Computed values

When the reaction O-HfBr3* + H2O → O-HfBr2(OH)* + HBr (co-reactant's ligand exchange; following O-H* + HfBr4 → O-HfBr3* + HBr; the grafted Hf is bonded to one O and one OH of the surface) on α-cristobalite SiO2(101) with 4.9 single silanols per nm² (1.63 nm² cell) is calculated with RPBE//r²SCAN+rVV10 (remark: r2SCAN+rVV10 missed its lab check on barriers), the surface reaction barrier from the adsorbed reactant, E_act is 0.84 eV, the ΔE‡ measured from the infinitely separated reactants is 0.32 eV, the backward barrier from the adsorbed products is -0.03 eV and the max(Ej − Ei) over all states i and later states j of the reaction path, including the desorbed state is 0.87 eV.
We ran HSE06-D3(BJ)//r²SCAN+rVV10 with a CCSD(T) cluster correction on the reaction SiCl3* + H* → SiCl2* + HCl(g) (elimination from an adsorbed fragment; the group's Cl leaves with the other site's H, and its Si atom bonds to that site) at two bonded surface atoms (Si-SiCl3 and Si-H) on H-terminated Si(110) (except at the reaction site) (1.25 nm² supercell) (remark: not checked against measurements) and found that its Ea is 3.37 eV and its backward activation energy from the adsorbed product complex is 0.95 eV.